r2SCAN + spin-orbit coupling run on Sr4SbNTe (Cmcm), electrons (remark: The undoped crystal's own electrons and holes change the coefficient by 10 μV/K or more up to 10¹⁸ per cm³ at 900 K, and the second set's often at heavier doping and lower temperature too. Those values hang on the gap, and on giving electrons and holes the same relaxation time. r2SCAN usually makes a gap too narrow. HSE06 gives these bands a gap of 1.09 eV) finished: S at carrier concentration 1e+18 cm⁻³ and T = 300 K = -364 μV/K, S at carrier concentration 1e+19 cm⁻³ and T = 300 K = -178 μV/K, S at carrier concentration 1e+20 cm⁻³ and T = 300 K = -53 μV/K
r2SCAN + spin-orbit coupling run on Ag₂GeO₃ (Cmc2₁), hole carriers (remark: The undoped crystal's own electrons and holes change the coefficient by 10 μV/K or more up to 10¹⁸ per cm³ at 300 K, up to 10²⁰ at 600 K and up to 10²⁰ at 900 K, and the second set's often at heavier doping and lower temperature too. Those values, of which some even have their sign reversed, hang on the gap, and on giving electrons and holes the same relaxation time. r2SCAN usually makes a gap too narrow. HSE06 gives these bands a gap of 1.18 eV) finished: S at carrier concentration 1e+18 cm⁻³ and T = 300 K = 207 μV/K, S at carrier concentration 1e+19 cm⁻³ and T = 300 K = 421 μV/K, S at carrier concentration 1e+20 cm⁻³ and T = 300 K = 239 μV/K, S at carrier concentration 1e+21 cm⁻³ and T = 300 K = 105 μV/K
r2SCAN + spin-orbit coupling run on Sc₂S₃ (C2/m), hole carriers finished: S at carrier concentration 1e+18 cm⁻³ and T = 300 K = 495 μV/K, S at carrier concentration 1e+19 cm⁻³ and T = 300 K = 303 μV/K, S at carrier concentration 1e+20 cm⁻³ and T = 300 K = 141 μV/K, S at carrier concentration 1e+21 cm⁻³ and T = 300 K = 51 μV/K
r2SCAN + spin-orbit coupling run on chalcopyrite InCuSe₂, CB electrons (remark: The undoped crystal's own electrons and holes change the coefficient by 10 μV/K or more up to 10¹⁸ per cm³ at 300 K, up to 10¹⁸ at 600 K and up to 10¹⁹ at 900 K, and the second set's often at heavier doping and lower temperature too. Those values hang on the gap, and on giving electrons and holes the same relaxation time. r2SCAN can close a real gap) finished: S at carrier concentration 1e+18 cm⁻³ and T = 300 K = -74 μV/K, S at carrier concentration 1e+19 cm⁻³ and T = 300 K = -49 μV/K
r2SCAN + spin-orbit coupling run on Mg₂CuLaS₄ (Cmcm), hole carriers finished: S at carrier concentration 1e+18 cm⁻³ and T = 300 K = 507 μV/K, S at carrier concentration 1e+19 cm⁻³ and T = 300 K = 314 μV/K, S at carrier concentration 1e+20 cm⁻³ and T = 300 K = 157 μV/K, S at carrier concentration 1e+21 cm⁻³ and T = 300 K = 51 μV/K
HSE06 + spin-orbit coupling run on Ca₂Sr₂As₂O (I4/mmm), hole carriers finished: S at carrier concentration 1e+18 cm⁻³ and T = 300 K = 490 μV/K, S at carrier concentration 1e+19 cm⁻³ and T = 300 K = 294 μV/K, S at carrier concentration 1e+20 cm⁻³ and T = 300 K = 118 μV/K, S at carrier concentration 1e+21 cm⁻³ and T = 300 K = 38 μV/K
r2SCAN + spin-orbit coupling run on ZnGa2Te3S (P1), holes finished: S at carrier concentration 1e+18 cm⁻³ and T = 300 K = 420 μV/K, S at carrier concentration 1e+19 cm⁻³ and T = 300 K = 233 μV/K, S at carrier concentration 1e+20 cm⁻³ and T = 300 K = 105 μV/K, S at carrier concentration 1e+21 cm⁻³ and T = 300 K = 55 μV/K
HSE06 + spin-orbit coupling run on LaH₃ (Fm-3m), CB electrons finished: S at carrier concentration 1e+18 cm⁻³ and T = 300 K = -442 μV/K, S at carrier concentration 1e+19 cm⁻³ and T = 300 K = -336 μV/K, S at carrier concentration 1e+20 cm⁻³ and T = 300 K = -168 μV/K, S at carrier concentration 1e+21 cm⁻³ and T = 300 K = -80 μV/K